Computed values

Q: What does r2SCAN meta-GGA give for an O atom (bonded to 3 In and 1 Zn; 2.67 Å from the defect) at interstitial H (charge -1; as H on metal; nearest metals In at 1.8 Å, Zn at 2.2 Å, Zn at 2.5 Å, In at 2.7 Å and In at 3.0 Å) in a-InZnO (In:Zn = 2:1) (remark: not checked against measurements; a learned potential made the glass; usually not the lowest form at this charge; includes a lasting rearrangement of the glass; without the cell's charged background, about 0.2 eV higher per unit of positive charge; with the core hole its sign may differ)?
A: The O 1s XPS binding energy shift (initial-state approximation) referenced to the mean of all O sites in the defect-free film is 0.05 eV and the O 1s binding energy shift in the initial-state approximation, relative to the same atom without the defect is -0.06 eV.

Task: estimate the HSE06 hybrid DFT result for Zr on Si's site next to Zr on Si's site in α-quartz SiO2 (P3221) (charge +1, spin 1/2, about C1 symmetry, nucleus: Zr with 6 O at 1.90 to 2.83 Å, part of the defect, 2.17 Å from the atom with the most spin) (remark: the isotropic part is numerically unsure by about 3 MHz; the isotropic part lacks core polarization).
Answer: A(⁹¹Zr) principal value (smallest in magnitude) 18.6 MHz, ⁹¹Zr principal hyperfine coupling constant of intermediate magnitude 19.2 MHz and A(⁹¹Zr) principal value (largest in magnitude) 19.6 MHz